First-principles data

KPbYBr6 (P-31c) / r2SCAN+rVV10 / V_zz(K): 0.23 ×10²¹ V/m² / asymmetry parameter η of the K EFG tensor: 0.00 / K NQCC (absolute value): 0.332 MHz / highest pure quadrupole resonance frequency of potassium: 0.166 MHz / V_zz(Pb): 3.32 ×10²¹ V/m² / asymmetry parameter η of the Pb EFG tensor: 0.00
K2PbUTe4 (P2/m) / r2SCAN+rVV10 / V_zz(Pb): 4.33 ×10²¹ V/m² / asymmetry parameter η of the Pb EFG tensor: 0.44
Er2Al3Si2 (C2/m) / r2SCAN / V_zz(Si): 1.96 ×10²¹ V/m² / asymmetry parameter η of the Si EFG tensor: 0.57
Na3PSe3S (R3c) / r2SCAN / V_zz(Se): 48.0 ×10²¹ V/m² / asymmetry parameter η of the Se EFG tensor: 0.05 / V_zz(S): 20.1 ×10²¹ V/m² / asymmetry parameter η of the S EFG tensor: 0.00 / S NQCC (absolute value): 33.7 MHz / highest pure quadrupole resonance frequency of sulfur: 16.8 MHz
SrCo2AsN (Cmcm) / r2SCAN / V_zz(N): 1.25 ×10²¹ V/m² / asymmetry parameter η of the N EFG tensor: 0.92 / N NQCC (absolute value): 0.618 MHz / highest pure quadrupole resonance frequency of nitrogen: 0.605 MHz
MgZrMo (P4/nmm) / r2SCAN / V_zz(Mg): 0.22 ×10²¹ V/m² / asymmetry parameter η of the Mg EFG tensor: 0.00 / Mg NQCC (absolute value): 1.03 MHz / highest pure quadrupole resonance frequency of magnesium: 0.310 MHz / V_zz(Zr): 0.42 ×10²¹ V/m² / asymmetry parameter η of the Zr EFG tensor: 0.00
Ca2RuGaN (P4/mmm) / r2SCAN / V_zz(Ca): -3.91 ×10²¹ V/m² / asymmetry parameter η of the Ca EFG tensor: 0.88 / Ca NQCC (absolute value): 3.86 MHz / highest pure quadrupole resonance frequency of calcium: 0.758 MHz / V_zz(Ru): -16.5 ×10²¹ V/m² / asymmetry parameter η of the Ru EFG tensor: 0.00
Rb2La2US6 (C2/m) / r2SCAN+rVV10 / V_zz(Rb): -4.28 ×10²¹ V/m² / asymmetry parameter η of the Rb EFG tensor: 0.12 / Rb NQCC (absolute value): 13.8 MHz / highest pure quadrupole resonance frequency of rubidium: 6.92 MHz / V_zz(La): 8.34 ×10²¹ V/m² / asymmetry parameter η of the La EFG tensor: 0.02